Computed values

formula & system & theory & remark & mean absolute C_Q(⁷¹Ga) (all sites) [MHz] & mean abs(C_Q) of ⁷¹Ga (23 sites, Ga–O CN = 4) [MHz] \\
\hline
low-density a-InGaZnO$_4$ model with ρ = 4.75 g·cm⁻³ & 24 Ga atoms, defect-free, melt-quenched sample 8 & r2SCAN with semicore states & such values missed their lab check; a learned potential made the glass & 19.1 & 18.8 \\